DFT results

Crystal	System	Functional	Remark	Result
bilayer of a-ZrO2 on top of a-Al2O3	Zr atom (bonded to 6 O at 1.94 to 2.64 Å; 2.1 Å from the defect's centre; 4.6 Å into the amorphous ZrO2 from the interface) at an O vacancy (charge +1; spin moment 1 μB; 5.7 Å into the amorphous ZrO2 from the interface) in a stack	r2SCAN ΔSCF on HSE06 geometries	atoms' shifts narrowly missed their lab check; one small model of the interface; the mean of any spin-split line; includes a move of the unpaired electrons, which photoemission may not show	core-level Zr 3d binding-energy shift (relative to the mean line inside the amorphous ZrO2 without the defect) -0.38 eV
amorphous Hf0.5Zr0.5O2 on amorphous SiO2	Zr atom (bonded to 6 O at 1.96 to 2.52 Å; 1.8 Å from the defect's centre; 2.3 Å into the amorphous Hf0.5Zr0.5O2 from the interface) at an O vacancy (charge +2; 2.7 Å into the amorphous Hf0.5Zr0.5O2 from the interface) in a stack	PBEsol ΔSCF on HSE06 geometries	atoms' shifts narrowly missed their lab check; one small model of the interface; includes a wider rearrangement of the stack; atoms move off their sites	core-level Zr 3d binding-energy shift (relative to the mean line inside the amorphous Hf0.5Zr0.5O2 without the defect) 0.44 eV; initial-state part of the Zr 3d shift (relative to the mean line inside the amorphous Hf0.5Zr0.5O2 without the defect) 0.36 eV; final-state (screening) part of the Zr 3d shift (relative to the mean line inside the amorphous Hf0.5Zr0.5O2 without the defect) 0.08 eV